[PBEsol ΔSCF on r²SCAN+rVV10 geometries] adsorbate-free Co (0001) facet, surface Co atom (bonded to 9 Co, and to C and 2 Co of the adsorbate; 0.1 Å above the adsorbate-free surface's top heavy atom) beside the adsorbed product of the step CCTBA → CO* + C11H10Co2O5* (CCTBA dissociates at its Co-C bond), surface coverage 1.19 nm⁻² (remark: its lab check passed, but had no case like this; the product may have lower forms; about the mean of a spin-split line): Co 2p3/2 core-level shift with respect to the substrate line = -0.07 eV